| Compound | Symmetry | Case | Theory | Formation energy ΔEf of the ionised Cu dopant at the VB maximum [eV] |
|---|---|---|---|---|
| trigonal PtGe2Te2I4 | #164 | substitutional copper on the germanium site (CuGe) | derived from HSE06, and from a hydrogen-like model (on r2SCAN+rVV10's band mass), and from the study of a defect (r2SCAN+rVV10, against HSE06's band edges) | -0.01 |